{"formula": "amorphous InGaZnO4 (cooled at 270 K/ps)", "case": "In atom (bonded to 5 O; to 4 O without the defect; 3.96 Å from the defect) at an O vacancy holding one H (charge +1; as H on metal; the missing O was bonded to 1 In and 3 Zn; nearest metals Zn at 1.9 Å, Zn at 2.3 Å, In at 2.6 Å, Zn at 2.9 Å and Ga at 3.2 Å)", "xc": "r2SCAN", "remark": "such values missed their lab check, which had only other elements; a learned potential made the glass; includes a lasting rearrangement of the glass", "¹¹⁵In quadrupole coupling C_Q (eQV_zz/h) [MHz]": -316, "EFG asymmetry parameter η": 0.72}
{"formula": "amorphous In-Ga-Zn oxide (In:Ga:Zn = 4:2:3)", "case": "In atom (bonded to 6 O; 3.85 Å from the defect) at interstitial H (charge -1; as a hydroxyl; nearest metals Zn at 2.4 Å, In at 2.6 Å, In at 2.6 Å, In at 3.0 Å and In at 3.0 Å)", "xc": "LAK on r²SCAN geometries", "remark": "such values missed their lab check, which had only other elements; a learned potential made the glass; it may ionize in a larger cell; metals trap two of the electrons, and in HSE06 such forms are almost never as stable as charge +1; includes a lasting rearrangement of the glass", "¹¹⁵In quadrupole coupling C_Q (eQV_zz/h) [MHz]": -225}
{"formula": "amorphous In-Zn mixed oxide with a molar In-to-Zn ratio of 1:1", "case": "In atom (bonded to 4 O; to 5 O without the defect; 2.71 Å from the defect) at an O vacancy (charge +2; the missing O was bonded to 3 In and 1 Zn; nearest metals Zn at 2.1 Å, In at 2.2 Å, In at 2.5 Å, In at 2.7 Å and Zn at 3.4 Å)", "xc": "HSE06 on r²SCAN geometries", "remark": "such values missed their lab check, which had only other elements; a learned potential made the glass", "¹¹⁵In quadrupole coupling C_Q (eQV_zz/h) [MHz]": -315}
{"formula": "amorphous In-Zn mixed oxide with a molar In-to-Zn ratio of 2:1", "case": "In atom (bonded to 5 O; 2.73 Å from the defect) at interstitial H (charge +1; as a hydroxyl; nearest metals Zn at 2.4 Å, In at 2.7 Å, In at 2.7 Å, Zn at 2.8 Å and In at 2.9 Å)", "xc": "r2SCAN", "remark": "such values missed their lab check, which had only other elements; a learned potential made the glass; includes a lasting rearrangement of the glass; the sign means little, as η is near 1", "¹¹⁵In quadrupole coupling C_Q (eQV_zz/h) [MHz]": -130, "EFG asymmetry parameter η": 0.90}
{"formula": "amorphous In-Ga mixed oxide with a molar In-to-Ga ratio of 1:2", "case": "In atom (bonded to 6 O; 2.69 Å from the defect) at interstitial H (charge -1; as H on metal; nearest metals Ga at 1.8 Å, In at 1.9 Å, In at 2.7 Å, Ga at 2.9 Å and Ga at 3.4 Å)", "xc": "r2SCAN", "remark": "such values missed their lab check, which had only other elements; a learned potential made the glass; usually not the lowest form at this charge", "¹¹⁵In quadrupole coupling C_Q (eQV_zz/h) [MHz]": 187, "EFG asymmetry parameter η": 0.78}
{"formula": "amorphous In-Ga mixed oxide with a molar In-to-Ga ratio of 1:1", "case": "In atom (bonded to 6 O at 2.13 to 2.45 Å), quenched sample no. 1, free of defects", "xc": "LAK on r²SCAN geometries", "remark": "such values missed their lab check, which had only other elements; a learned potential made the glass", "¹¹⁵In quadrupole coupling C_Q (eQV_zz/h) [MHz]": 125}
{"formula": "a-InGaZnO (In:Ga:Zn = 10:1:1)", "case": "In atom (bonded to 5 O and 1 H; to 5 O without the defect; 2.44 Å from the defect) at interstitial H (charge -1; as H on metal; nearest metals In at 1.9 Å, In at 1.9 Å, In at 2.4 Å, Zn at 2.7 Å and In at 3.0 Å)", "xc": "LAK on r²SCAN geometries", "remark": "such values missed their lab check, which had only other elements; a learned potential made the glass; usually not the lowest form at this charge", "¹¹⁵In quadrupole coupling C_Q (eQV_zz/h) [MHz]": 230}